Computed values

At the PBE+D3(BJ) level, a two-dimensional structure of InGaS2 shows a length of lattice vector a of 3.729 Å, an average distance from each atom to its closest neighbor of 2.446 Å and a vertical height h between the lowest and highest atoms of 4.942 Å. According to TPSS, K2SnGeSb2 (P3m1) (2 + 2 superlattice) has a calculated electronic band gap of 0.25 eV. At the PBE+D3(BJ) level, VSnS4 (P2/m) shows a net spin moment of 0.12 Bohr magnetons per atom. At the PET-OMAD-S+D3(BJ) (machine-learned potential) level, Al2SbAs (P-4m2) (1 + 1 superlattice) shows an E_form of -0.17 eV/atom. At the PBE+D3(BJ) level, a two-dimensional structure of WSeTe (two layers, turned 180°, Te over Se) shows a length of lattice vector a of 3.386 Å, an average distance from each atom to its closest neighbor of 2.603 Å, a vertical height h between the lowest and highest atoms of 10.78 Å and a vertical separation of the two layer centers of 7.267 Å. According to PBE+D2, Si6GeCSn4 (P-4m2) (1 + 1 superlattice) has a near-Fermi-level density of states (DOS, window half-width ≈ 0.4 eV) of 0.215 states/eV per atom. According to HSE03, a two-dimensional structure of InTe has a calculated minimum direct energy gap of 2.183 eV. According to PBE, PdIr (P-6m2) (3 + 3 superlattice) has a V/N of 14.9 Å3/atom.